First-principles data

[r²SCAN] ScIn4AlN6 (C2), neutral Sc_In center (site 4 of 4), 36 atoms per supercell, pure elements as reference: formation energy = -3.5 eV
[PBEsol] Zn8S3Se5 (R3m), neutral S vacancy (site 1 of 3), 48-atom cell, from the pure elements: formation energy = 3.7 eV
[PET-OMat-S (machine-learned potential)] Cs3KS2 (P-4m2), neutral K vacancy, 24-atom cell, from the pure elements: formation energy = 1.7 eV
[HSE06] TaNbCo5Ni (P4/mmm), neutral V_Ni center, 32 atoms per supercell, pure elements as reference (remark: doubtful: it includes the strain energy of another functional's geometry): formation energy = 2.2 eV
[r²SCAN] In2PAs (Cm), neutral As vacancy (site 3 of 4), 32-atom cell, from the pure elements: formation energy = 3.0 eV
[HSE06] In4HgTe3 (P2/c), neutral V_In center (next to 1 Hg and 5 Te), 32 atoms per supercell, pure elements as reference (remark: doubtful: it includes the strain energy of another functional's geometry): formation energy = 0.5 eV
[rev-vdW-DF2] Ca2Pd3Bi (R-3m), neutral Pd_Bi center, 24 atoms per supercell, pure elements as reference (remark: doubtful: it includes the strain energy of another functional's geometry): formation energy = -0.9 eV
[PBEsol] SrZn3Ga9 (P-1), neutral V_Ga center (next to 8 Ga, 2 Sr and 2 Zn), 26 atoms per supercell, pure elements as reference: formation energy = 0.3 eV
[PBEsol] NiTeO4 (P-1), neutral Te_Ni center, 36 atoms per supercell, pure elements as reference (remark: doubtful: it relaxed to a cell whose proportions differ from the given one's by over 8%): formation energy = 1.8 eV
[PBEsol] Fr2MoOCl5 (I4mm), neutral Cl_i center, 36 atoms per supercell, pure elements as reference: formation energy = 0.9 eV
[MACE-MPA-0+D3(BJ) (machine-learned potential)] ZrS2I2 (C2/m), neutral Zr_S center (site 1 of 2), 30 atoms per supercell, pure elements as reference: formation energy = 0.0 eV
[r²SCAN] Ga6PAs4Sb (Cm), neutral As vacancy (site 4 of 4), 36-atom cell, from the pure elements: formation energy = 3.3 eV
[PBEsol+D3(BJ)] Cd3S2Se (P63mc), neutral Se vacancy, 36-atom cell, from the pure elements (remark: doubtful: it includes the strain energy of another functional's geometry): formation energy = 3.2 eV
[PBEsol] InGa4Al2As7 (R3m), neutral V_As center (site 2 of 7), 42 atoms per supercell, pure elements as reference: formation energy = 3.8 eV
[HSE06] MnFe6CoB4 (Cmm2), neutral V_B center (next to 2 B and 8 Fe), 36 atoms per supercell, pure elements as reference (remark: doubtful: it includes the strain energy of another functional's geometry): formation energy = 1.1 eV
[BEEF-vdW] CaMgIn (P31m), neutral Ar interstitial, 27-atom cell, from the pure elements (remark: doubtful: it includes the strain energy of another functional's geometry): formation energy = 3.8 eV
[r2SCAN-L] ordered Sc0.25In0.25Ga0.5N (C2/m), neutral V_Ga center, 32 atoms per supercell, pure elements as reference (remark: doubtful: it includes the strain energy of another functional's geometry): formation energy = 5.0 eV
[HSE06] LiMnSb (P4/nmm), neutral Li-on-Mn antisite, 24-atom cell, from the pure elements (remark: doubtful: it includes the strain energy of another functional's geometry): formation energy = 0.2 eV
[r²SCAN] Y3VPd12 (P4/mmm), neutral Vac_Y center (site 1 of 2), 32 atoms per supercell, pure elements as reference: formation energy = 5.4 eV
[HSE06] Pd2AgZn (Fm-3m), neutral Pd_Ag center, 32 atoms per supercell, pure elements as reference (remark: doubtful: it includes the strain energy of another functional's geometry): formation energy = -0.1 eV
[PBEsol] InWO4F (C2/m), neutral V_O center (site 1 of 3), 42 atoms per supercell, pure elements as reference: formation energy = 4.5 eV
[PBEsol] Sr2Zn4InAl3 (P-4m2), neutral Zn vacancy (site 2 of 3), 30-atom cell, from the pure elements (remark: doubtful): formation energy = 1.2 eV
[r²SCAN] LaRhNiGa2 (P4/nmm), neutral Rh_Ni center, 30 atoms per supercell, pure elements as reference: formation energy = -0.7 eV
[r²SCAN] SrCo2GeN (Cmcm), neutral Co_Ge center, 30 atoms per supercell, pure elements as reference (remark: doubtful: the cells may be in different spin or electronic states, so their differences needn't come from the stated change): formation energy = 0.7 eV